Simulation summary

According to PBE, a neutral Sn vacancy in Ge4SnC3 (P3m1) (32-atom cell, from the pure elements) (remark: doubtful) has a defect formation energy of 3.15 eV.
According to PBE, the neutral zirconium vacancy (8-fold site) in Zr3GeO8 (I-42m) (24-atom cell, from the pure elements) has a defect formation energy of 16.60 eV.